With r2SCAN meta-GGA, we obtain for CaYAuIn (space group P4mm) a states at the Fermi level per eV per atom of its element (Ca 3d) of 0.33, a states at the Fermi level per eV per atom of its element (Y 4d) of 0.78, a states at the Fermi level per eV per atom of its element (Au 5d) of 0.078, a states at the Fermi level per eV per atom of its element (In 5s) of 0.054 and a states at the Fermi level per eV per atom of its element (In 5p) of 0.52.
With r²SCAN+rVV10, we obtain for LiAu3ZrTe4 (space group P-43m) a formation energy of -0.52 eV/atom.